formula  space group  system  functional  remark  result
LaPdTl  P-62m  r2SCAN structure  HSE  -  Sharvin conductance per unit area through the (0001) plane 0.494 ×10¹⁵ S/m²; Sharvin conductance per unit area through the (10-10) plane 0.292 ×10¹⁵ S/m²; Sharvin conductance per unit area through the (11-20) plane 0.287 ×10¹⁵ S/m²; Sharvin conductance per unit area through the (10-11) plane 0.483 ×10¹⁵ S/m²
CaNiGe2  Cmcm  r2SCAN structure, axes c < a < b  HSE  -  Sharvin conductance per unit area through the (001) plane 0.629 ×10¹⁵ S/m²; Sharvin conductance per unit area through the (100) plane 0.524 ×10¹⁵ S/m²; Sharvin conductance per unit area through the (010) plane 0.430 ×10¹⁵ S/m²; Sharvin conductance per unit area through the (110) plane 0.529 ×10¹⁵ S/m²; Sharvin conductance per unit area through the (101) plane 0.573 ×10¹⁵ S/m²; Sharvin conductance per unit area through the (011) plane 0.624 ×10¹⁵ S/m²
NaAuIn2  Cmcm  r2SCAN structure, axes a < c < b  r²SCAN  -  Sharvin conductance per unit area through the (001) plane 0.475 ×10¹⁵ S/m²; Sharvin conductance per unit area through the (100) plane 0.465 ×10¹⁵ S/m²; Sharvin conductance per unit area through the (010) plane 0.313 ×10¹⁵ S/m²; Sharvin conductance per unit area through the (110) plane 0.443 ×10¹⁵ S/m²; Sharvin conductance per unit area through the (101) plane 0.452 ×10¹⁵ S/m²; Sharvin conductance per unit area through the (011) plane 0.420 ×10¹⁵ S/m²
NbPd2  Immm  -  HSE  not checked against measurements  Sharvin conductance per unit area through the (001) plane 0.578 ×10¹⁵ S/m²; Sharvin conductance per unit area through the (100) plane 1.01 ×10¹⁵ S/m²; Sharvin conductance per unit area through the (010) plane 0.888 ×10¹⁵ S/m²; Sharvin conductance per unit area through the (110) plane 0.992 ×10¹⁵ S/m²; Sharvin conductance per unit area through the (101) plane 0.997 ×10¹⁵ S/m²; Sharvin conductance per unit area through the (011) plane 0.844 ×10¹⁵ S/m²
Heusler Cu2HfAl  Fm-3m  -  HSE  not checked against measurements  Sharvin conductance per unit area through the (001) plane 0.584 ×10¹⁵ S/m²; Sharvin conductance per unit area through the (110) plane 0.625 ×10¹⁵ S/m²; Sharvin conductance per unit area through the (111) plane 0.666 ×10¹⁵ S/m²; average Sharvin conductance per unit area over all plane orientations 0.629 ×10¹⁵ S/m²
SrAu3In3  Pmmn  r2SCAN structure, axes a < b < c  r²SCAN  -  Sharvin conductance per unit area through the (001) plane 0.346 ×10¹⁵ S/m²; Sharvin conductance per unit area through the (100) plane 0.484 ×10¹⁵ S/m²; Sharvin conductance per unit area through the (010) plane 0.410 ×10¹⁵ S/m²; Sharvin conductance per unit area through the (110) plane 0.465 ×10¹⁵ S/m²; Sharvin conductance per unit area through the (101) plane 0.460 ×10¹⁵ S/m²; Sharvin conductance per unit area through the (011) plane 0.385 ×10¹⁵ S/m²
B2 AuZn  Pm-3m  -  TASK  not checked against measurements; the lattice has imaginary phonons at 295 K in one or more functionals  Sharvin conductance per unit area through the (001) plane 0.904 ×10¹⁵ S/m²; Sharvin conductance per unit area through the (110) plane 0.889 ×10¹⁵ S/m²; Sharvin conductance per unit area through the (111) plane 0.925 ×10¹⁵ S/m²; average Sharvin conductance per unit area over all plane orientations 0.901 ×10¹⁵ S/m²
BaNi2Al9  P6/mmm  r2SCAN structure  GGA-PBEsol  -  Sharvin conductance per unit area through the (0001) plane 0.429 ×10¹⁵ S/m²; Sharvin conductance per unit area through the (10-10) plane 0.381 ×10¹⁵ S/m²; Sharvin conductance per unit area through the (11-20) plane 0.381 ×10¹⁵ S/m²; Sharvin conductance per unit area through the (10-11) plane 0.423 ×10¹⁵ S/m²
YAuAl  Pnma  r2SCAN structure, axes b < a < c  r2SCAN + SOC  -  Sharvin conductance per unit area through the (001) plane 0.277 ×10¹⁵ S/m²; Sharvin conductance per unit area through the (100) plane 0.269 ×10¹⁵ S/m²; Sharvin conductance per unit area through the (010) plane 0.541 ×10¹⁵ S/m²; Sharvin conductance per unit area through the (110) plane 0.475 ×10¹⁵ S/m²; Sharvin conductance per unit area through the (101) plane 0.278 ×10¹⁵ S/m²; Sharvin conductance per unit area through the (011) plane 0.493 ×10¹⁵ S/m²
MgAl2  I41/amd  r2SCAN structure  HSE  -  Sharvin conductance per unit area through the (001) plane 0.921 ×10¹⁵ S/m²; Sharvin conductance per unit area through the (100) plane 1.00 ×10¹⁵ S/m²; Sharvin conductance per unit area through the (110) plane 1.04 ×10¹⁵ S/m²; Sharvin conductance per unit area through the (101) plane 1.00 ×10¹⁵ S/m²; Sharvin conductance per unit area through the (111) plane 1.04 ×10¹⁵ S/m²
LiPtAl2  Fm-3m  r2SCAN structure  GGA-PBEsol  -  Sharvin conductance per unit area through the (001) plane 0.688 ×10¹⁵ S/m²; Sharvin conductance per unit area through the (110) plane 0.693 ×10¹⁵ S/m²; Sharvin conductance per unit area through the (111) plane 0.725 ×10¹⁵ S/m²
covellite CuS  -  r2SCAN structure  LAK  -  Sharvin conductance per unit area through the (0001) plane 0.146 ×10¹⁵ S/m²; Sharvin conductance per unit area through the (10-10) plane 0.418 ×10¹⁵ S/m²; Sharvin conductance per unit area through the (11-20) plane 0.423 ×10¹⁵ S/m²; Sharvin conductance per unit area through the (10-11) plane 0.411 ×10¹⁵ S/m²